Within HSE06, an aluminum vacancy in wurtzite aluminum nitride (M_tot = 1 μ_B at q = -2, M_tot = 0 μ_B at q = -3, metastable state at q = -2) (remark: such values missed their lab check) is found to have a relaxation energy in charge state -2, from the equilibrium geometry of charge state -3 of 0.65 eV, a mean number of phonons emitted (Huang–Rhys factor) on relaxing in charge state -2 from the charge -3 geometry of 10, an effective phonon frequency ħΩ for charge state -2 in the -2/-3 configuration coordinate diagram of 52 meV, a relaxation energy in charge state -3, from the equilibrium geometry of charge state -2 of 0.83 eV, a mean number of phonons emitted (Huang–Rhys factor) on relaxing in charge state -3 from the charge -2 geometry of 13 and an effective phonon frequency ħΩ for charge state -3 in the -2/-3 configuration coordinate diagram of 57 meV.
S substituting for Ti at the coincidence interface of C54 TiSi2(001) with Ti-terminated TiN(111) (most stable site, one solute atom per 1.38 nm², matched at 7:19 surface cells, rotated by 4.2°, TiN strained by -3.1% and -3.6%, with a the shortest axis and c the longest) was studied in r2SCAN (remark: an idealized interface, with no sites tried inside the TiN; may not be fully relaxed; the host has moments that may be an artifact; the interface was relaxed in a higher electronic state), where its d_min(S-Si) at the S solute equals 2.31 Å, its d_min(S-Ti) at the S solute equals 2.38 Å, its d_min(S-N) at the S solute equals 3.13 Å, its net atomic charge of the S solute (Bader) equals -1.28 e, its μ_Hirshfeld(S solute) equals 0.00 Bohr magnetons and its Voronoi volume of the S solute equals 17.0 Å^3.
Mo(PF2)2(PF3)* on Mo(110) was studied in rev-vdW-DF2 (remark: a ligand is bound by another atom than usual; some starts fell apart, so it may be short-lived), where its shortest Mo_ads–Mo_surf distance equals 2.47 Å, its shortest P–Mo bond length between adsorbate and surface equals 2.32 Å, its longest fluorine-phosphorus bond length in the adsorbate equals 1.74 Å, its longest molybdenum-fluorine bond length in the adsorbate equals 2.39 Å and its longest molybdenum-phosphorus bond length in the adsorbate equals 2.83 Å.
Arsenic replacing oxygen in m-zirconium dioxide (charge -1, on the O site with 3 Zr at 2.05 to 2.16 Å, atom: Zr with 6 O at 2.07 to 2.35 Å and 1 As at 2.47 Å, 2.5 Å from the defect) was studied in PBEsol ΔSCF on r2SCAN geometries (remark: such values missed their lab check, which had only other elements), where its Zr 3d core-level binding energy shift from the defect-free crystal equals -1.08 eV.
Ni(CH2CHCH2)2(ads) → Ni(CH2CHCH2)(ads) + CH2CHCH2(ads) on mixed-terminated (Al/Ni) NiAl(110) was studied in RPBE//rev-vdW-DF2 (remark: this method puts whole depositions too far uphill), where its ΔE_rxn (species adsorbed separately) equals -0.67 eV.
the gas-phase dissociative electron attachment e⁻ + i-C3F7I → i-C3F7⁻ + I (parent molecule: heptafluoro-2-iodopropane) was studied in r2SCAN-D4//ωB97X-D3(BJ) (remark: not checked against measurements), where its thermodynamic energy threshold E_thr at 0 K equals -0.37 eV.
The reaction MoOCl3* + H2 → MoHCl3(OH)* (with further changes of bonds) on amorphous HfO2 slab (OH density 6.7 nm⁻²) after MoOCl4 → MoOCl3(ads) + Cl(ads) (slab cell with a surface area of 1.19 nm²) was studied in r2SCAN+rVV10 (remark: not checked against measurements; one patch of a glass that a learned potential made; other bonds change too; the precursor's own reaction is doubtful; the reference surface relaxed to a lower form), where its activation barrier relative to the adsorbed state equals 1.81 eV, its ETS relative to the separated reactants equals 1.78 eV and its energy of the adsorbed products relative to the separated reactants, with surface annealing equals 0.15 eV.
The reaction O-H* + Hf(NO3)4 → O-Hf(NO3)3* + HNO3 at a full inhibitor layer of (dimethylamino)trimethylsilane (bound by SiMe3(NMe2) + H* → SiC3H9* + C2H7N; 2.8 per nm²) on non-crystalline SiO2 with 4.1 surface OH groups per square nanometer (slab cell with a surface area of 1.45 nm²) was studied in r2SCAN+rVV10 (remark: not checked against measurements; one patch of a glass that a learned potential made; the slab has a lower form), where its ETS relative to the separated reactants equals 1.40 eV, its activation barrier relative to the adsorbed state equals 2.13 eV, its change in transition-state energy on inhibition, inhibited minus uninhibited, most favourable site on each surface equals 1.90 eV, its E(adsorbed products) − E(separated reactants) equals 1.23 eV and its reaction energy including product desorption, relative to the separated reactants equals 1.36 eV.
a free pair of neutral krypton and rhodium atoms (lowest state found, referenced to the free atoms) was studied in scalar-relativistic CCSD(T) (remark: not checked against measurements), where its pair potential V(r) at r = 0.45 Å equals 3347.5 eV, its pair potential V(r) at r = 0.6 Å equals 1315.8 eV, its pair potential V(r) at r = 0.7 Å equals 787.7 eV, its pair potential V(r) at r = 0.8 Å equals 488.7 eV, its pair potential V(r) at r = 0.9 Å equals 303.5 eV and its pair potential V(r) at r = 1 Å equals 188.0 eV.
Within r2SCAN, cleavage along the (110) plane of cubic niobium monocarbide (NbC) in Fm-3m (cleavage across an interplanar gap of 1.58 Å, exposing Nb and C atoms on each side) (remark: not checked against measurements; may depend on the slab's thickness; r2SCAN probably overstates the clean faces' magnetism) is found to have a relaxed W_sep (1×1 cell, total for the two surfaces) of 6.34 J/m^2.
Within DD-PBE0, a-Ga2O3:H_i (simulation cell of 180 atoms, sample ID 3, Fermi level at the conduction band bottom, energies vs. ½H2) (remark: a learned potential made the glass; not checked against measurements; includes a lasting rearrangement of the glass) is found to have a formation energy at the energetically preferred site for a hydroxyl beside a pair of trapped electrons, net charge -1 of -0.45 eV.
The etch step (*Ge)(*GeH)(*Si)Si(OH) + HF(g) + H2O(g) → (*Ge)(*GeH)SiF(OH) + *SiH + H2O(g) (HF breaking the Si-Si back bond, with H2O as the proton's relay) on (100) surface of Si0.5Ge0.5 whose dimers each carry OH on silicon and H on germanium, on alternate sides of the row (silicon atom with starting bonds of 1.66 Å to oxygen, 2.36 Å to silicon and 2.40 and 2.47 Å to germanium, losing the 2.36 Å bond, 1.22 nm² simulation cell) was studied in r2SCAN+rVV10 (remark: its k-points omit Γ, so the gap may be too wide; one random arrangement of the alloy; other bonds change too), where its theoretical gap between the highest occupied and lowest unoccupied levels of the thin slab, surface states included, after the step and loss of any gaseous product equals 1.67 eV.
a regular In-O bond near the interface of amorphous Al2O3 on amorphous InGaZnO4 (2.0 Å into the amorphous InGaZnO4 from interface 1, total charge 0, reaction: In-O + H2 → In-H + H-O) was studied in r2SCAN (remark: one path at one site in one model; the bonds that change differ from those named; only H's modes are counted; not checked against measurements), where its ZPE correction to Ea,fwd with ordinary hydrogen (protium) equals -0.030 eV, its ZPE correction to Ea,fwd with D in place of H equals -0.021 eV, its zero-point energy correction to the reverse barrier for hydrogen equals -0.127 eV, its ZPE correction to the reverse activation energy (D) equals -0.090 eV, its ΔZPE of reaction for H equals 0.097 eV and its difference in zero-point energy between products and reactants, with deuterium equals 0.068 eV.
Within DD-RSH-CAM, interstitial ruthenium in h-boron nitride is found to have a Ru–N nearest-neighbour bond length for charge +2 of 2.19 Å, a Ru–N nearest-neighbour bond length for charge +1 of 2.24 Å, a Ru–B nearest-neighbour bond length for charge 0 of 2.34 Å, a Ru–B nearest-neighbour bond length for charge -1 of 2.09 Å and a Ru–B nearest-neighbour bond length for charge -2 of 1.98 Å.
Within r2SCAN+rVV10, a C atom (bonded to H and 2 C, and to Co of the surface; one of 2 alike) of intact adsorbed CpH on CoSi2(111) without adsorbates, its outer trilayer consisting of one Co plane between two Si planes (surface concentration Γ = 0.91 nm⁻²) is found to have a d_C-H of 1.08 Å, a shortest C-C bond distance of 1.39 Å, a longest C-C bond distance of 1.50 Å, a length of the C-Co bond to the substrate of 2.19 Å and a height along the surface normal, measured from the adsorbate-free slab's topmost heavy atom of 1.7 Å.
Within r2SCAN, an In atom (with a share of the trapped electrons; neighbours O at 2.13, 2.18 and 2.21 Å; nearest metal In at 2.74 Å; 2.69 Å from the defect) at interstitial H (charge -1; as a hydroxyl; nearest metals Ga at 2.5 Å, In at 2.6 Å, In at 2.7 Å, Ga at 2.8 Å and In at 3.1 Å) in amorphous In-Ga-Zn oxide (In:Ga:Zn = 4:1:1) (remark: such values missed their lab check, which had only other elements; a learned potential made the glass; metals trap two of the electrons, and in HSE06 such forms are almost never as stable as charge +1; includes a lasting rearrangement of the glass) is found to have a ¹¹⁵In nuclear quadrupole coupling constant (C_Q) of 365 MHz and a η (EFG) of 0.37.
Within LAK on r2SCAN geometries, a Zn atom (with a share of the trapped electrons; neighbours O at 1.91, 1.99 and 2.10 Å; nearest metal Zn at 2.42 Å; 1.83 Å from the defect) at an O vacancy (charge 0; the missing O was bonded to 1 In and 3 Zn; nearest metals Zn at 1.5 Å, Zn at 1.7 Å, Zn at 1.8 Å, In at 2.3 Å and Zn at 3.3 Å) in a-In–Ga–Zn–O with cation ratio In:Ga:Zn = 1:1:4 (remark: such values missed their lab check; a learned potential made the glass) is found to have a ⁶⁷Zn C_Q of 21.1 MHz and a η (EFG) of 0.79.
outward O diffusion at Al3Sc(111) (Al/Sc termination) (areal density 1.1 O atoms/nm², from the strongest binding site no more than 2.15 Å below the surface to the strongest one on it) was studied in rev-vdW-DF2 (remark: not checked against measurements), where its overall activation energy (no ZPE) equals 0.37 eV, its ZPE(TS) − ZPE(IS) equals -0.02 eV and its frequency factor at 300 °C equals 7.1e+12 s⁻¹.
the aqueous half-reaction [MoO2F2(OH)(H2O)]⁻ + e⁻ ⇌ [MoOF2(OH)3]²⁻ was studied in ωB97M-V/SMD//B3LYP-D4 with 12 explicit outer waters (remark: the method's mean absolute error on like measurements is 0.19 V), where its E⁰ vs. standard hydrogen electrode equals 0.03 V.
a single C_Si defect in the first atomic layer of Co/Si-terminated CoSi(100) was studied in rev-vdW-DF2, where its vertical offset of C above the highest atoms of the clean substrate equals -0.41 Å, its deviation of the carbon atom from the regular lattice position equals 0.59 Å, its C–Co nearest-neighbour distance equals 1.87 Å, its AIM atomic charge q_C equals -0.75 e and its largest shift in a host atom's position equals 0.46 Å.
Within r2SCAN (VASP), He_i at a (110) anti-phase boundary (APB) in cubic gallium arsenide (GaAs) in F-43m (translated along the interface relative to the ideal geometry, total charge 0) is found to have a Bader charge on He at the most stable fault site of -0.1 e, a minimum He–Ga separation for the most stable site within the fault of 2.466 Å, a Bader charge of He far from the fault of -0.1 e, a smallest helium–gallium separation well away from the fault of 2.506 Å and a relaxation volume far from the fault of 3.8 Å^3.
An O atom (bonded to 3 Ga; 3.87 Å from the defect) (the higher in coupling of 2 such) at an O vacancy holding two H (charge +2; as one H on metal and a hydroxyl; the missing O was bonded to 3 Ga; nearest metals Ga at 1.8 Å, Ga at 1.9 Å, Ga at 2.2 Å, Ga at 3.4 Å and Ga at 3.7 Å) in amorphous Ga-Zn-O with Ga:Zn = 5:1 was studied in LAK on r2SCAN geometries (remark: such values missed their lab check; a learned potential made the glass), where its electric quadrupole coupling constant C_Q of the O-17 nucleus equals 5.55 MHz.
Nitrogen replacing oxygen in α-quartz germania (charge 0, spin 1/2, about C1 symmetry, nucleus: Ge with 3 O at 1.74 to 1.75 Å and 1 N at 1.82 Å, 1.82 Å from the atom with the most spin, mean of 2 alike) was studied in PBEsol on HSE06 geometries (remark: the isotropic part lacks core polarization), where its isotropic component of the germanium-73 hyperfine tensor equals 22.0 MHz and its ⁷³Ge dipolar hyperfine constant T (A∥ = a_iso + 2T) equals -0.50 MHz.
Within transition-state theory on optB88-vdW//r2SCAN+rVV10 (no better than guessing on published processes), the initial uptake of Mo(CO)6 after the inhibitor 1-hexyne (100 Pa; a layer with a one-molecule gap in each cell wherever it stays) on bare W(110) versus amorphous Si3N4 with surface densities of 4.3 nm⁻² NH2 and 4.3 nm⁻² NH (P_prec = 10 Pa) (remark: r2SCAN+rVV10 missed its lab check on sticking probabilities; first steps on ideal surfaces, not a film's selectivity; one patch of a glass that a learned potential made; the slab has a lower form; this approach missed its lab check on selectivity; uptake on W(110) is rough) is found to have a log10 uptake rate on W(110) minus log10 uptake rate on Si3N4 at 150 °C of -17.4, a log10 uptake rate on W(110) minus log10 uptake rate on Si3N4 at 250 °C of -14.6 and a log10 uptake rate on W(110) minus log10 uptake rate on Si3N4 at 350 °C of -12.6.